## tetragonal CsPb₂F₅ (space group I4/mmm), -0.8% uniaxial strain along [100]
WC results
energy relative to the unstrained cell: 0.247 meV/atom
uniaxial stress, positive in tension: -0.586 GPa

## monoclinic CuNbO₃ (space group C2/m), +1.6% biaxial strain in the (001) plane
PET-OMAD-S+D3(BJ) (machine-learned potential) results
energy relative to the unstrained cell: 2.277 meV/atom
mean in-plane stress, positive in tension: 1.618 GPa

## rhombohedral Mg₂HgZn₂Te₅ (space group R3m), +6.75% shear strain between [0001] and [11-20]
r²SCAN results
energy relative to the unstrained cell: 6.243 meV/atom
shear stress: 0.925 GPa

## half-Heusler TiCoSb (space group F-43m), -1% uniaxial strain along [110]
optB88-vdW results
energy relative to the unstrained cell: 0.980 meV/atom
uniaxial stress, positive in tension: -1.806 GPa